Calculated properties

| formula | space group | functional | theoretical Eg [eV] |
|---|---|---|---|
| Zn4Sb3PI4 | Cm | DFT (LDA) | 0.30 |